Computed values

* borophosphosilicate glass with three B and two P to 14 Si (modelled as Si28B6P4O75), one triplet O2 molecule, at one cell's lowest site, centred 3.01 Å from the nearest atom of the undisturbed glass, closest contact O to O 2.91 Å: r2SCAN+rVV10 (remark: not checked against measurements; the glass is a bond-switching model; the search can miss sites where the gas takes an electron or reacts) incorporation energy E<sub>inc</sub> (free-gas reference, negative means bound) -0.33 eV, zero-point energy (ZPE) contribution to the energy of solution 0.03 eV
* gas-phase dissociative ionization e⁻ + BH2(iPr) → BH2 + iPr⁺ + 2 e⁻: ωB97M-V//ωB97X-D3(BJ) (remark: not checked against measurements) thermochemical threshold at 0 K 11.46 eV
* Sr-doped m-HfO<sub>2</sub> (P21/c), 3.12 cat% Sr, with 1.56% compensating O vacancies, in-plane cell vectors of the polar phase's (111) plane scaled by +2% biaxial strain, own orientation of lowest energy, one special quasi-random Hf<sub>31</sub>SrO<sub>63</sub> cell: r²SCAN (remark: not checked against measurements) average clamped static dielectric constant 18.7, out-of-plane static dielectric constant (constant strain, long axis ~55° and twofold axis ~55° from the film normal, normal inside the obtuse angle) 19.9, mean optical dielectric constant 4.63, minimum principal static dielectric constant (clamped, constant strain) 15.6, middle principal static relative permittivity at fixed strain 20.1, largest principal static dielectric constant at fixed strain 20.5
* aqueous-phase scission of the aluminum–nitrogen bond in Al(OH)<sub>2</sub>(H<sub>2</sub>O)-NHAl(OH)<sub>2</sub>(H<sub>2</sub>O) (a molecular model for AlN) by the H<sub>2</sub>PO<sub>4</sub>⁻ ion, 3 additional explicit water molecules, 1 M etchant, alternative to the lowest pathway found, incoming group binds to the metal first: LC-ωPBE-D3(BJ)/SMD//B3LYP-D4 (remark: this method missed its lab check; the metal has fewer neighbors than in many solids, so may react far more easily than its film; the metal may hold too few waters; ωB97M-V's barriers on metals are below measured ones; forms with a further bridge, which can be much lower, were left out) overall free-energy barrier ΔG‡ (25 °C, largest climb from the reactants or any earlier minimum) 49.4 kJ mol⁻¹
* low quartz (SiO<sub>2</sub>), substitutional fluorine on the oxygen site adjacent to substitutional aluminum on the silicon site (F<sub>O</sub>–Al<sub>Si</sub>), charge +1, spin 1/2, about C1 symmetry, nucleus: O with 1 Si at 1.63 Å and 1 Al at 1.70 Å, 2.62 Å from the atom with the most spin: PBEsol on HSE06 geometries (remark: HSE06, which gave the structure, may spread the hole too far) ¹⁷O hyperfine coupling (A<sub>xx</sub> + A<sub>yy</sub> + A<sub>zz</sub>)/3 -7.91 MHz, anisotropic part b of the ¹⁷O hyperfine interaction (A∥ = a<sub>iso</sub> + 2b) -36.6 MHz, oxygen-17 quadrupole coupling constant (QCC) 4.63 MHz, integrated spin magnetization in the atom's Voronoi volume 0.239 electrons
* theta-Al<sub>2</sub>O<sub>3</sub> (010) slab model (space group C2/m, 3 cation layers, no substrate), indices in the a, b, c = 11.8, 2.9, 5.6 Å setting, adsorbate-free: LDA on r2SCAN+rVV10 geometries (remark: not checked against measurements; the film left that phase as it relaxed, and what it became depends on the search) surface excess energy per unit area relative to the parent crystal, averaged over both sides 1.527 J/m², energy relative to the bulk α (corundum, R-3c) phase 1145.7 meV per cation, absolute value of the vacuum-level discontinuity across the film 0.00 eV
* TiAl (P4/mmm), freestanding NW (wire axis ∥ [100], D = 0.45 nm), indices of the four-atom cell, 4 atoms per repeat, as Al2Ti2: PBEsol on rescaled r2SCAN geometries electronic density of states at the Fermi energy, N(E<sub>F</sub>) 0.650 states/(eV atom)
* amorphous In-Ga-Zn-O (In:Ga:Zn = 2:2:1), Ga atom (bonded to 4 O; 3.01 Å from the defect) at interstitial H (charge +1; as a hydroxyl; nearest metals Ga at 2.4 Å, Zn at 2.6 Å, In at 2.7 Å, Ga at 2.8 Å and In at 2.9 Å): LAK on r2SCAN geometries (remark: such values missed their lab check; a learned potential made the glass) ⁷¹Ga QCC (C_Q) 24.8 MHz